DFT results

Formula; Symmetry; Method; Remark; ΔE_mix vs. R-3m As2Sb2Te3 and R-3m As2Sb2Se3 [meV per atom]
monoclinic ordered As2Sb2Te0.5Se2.5; P2/m, monoclinic; mBEEF; doubtful: it includes the strain energy of another functional's geometry; 14.95
monoclinic As2Sb2TeSe2; Pm, monoclinic; rVV10; -; 14.44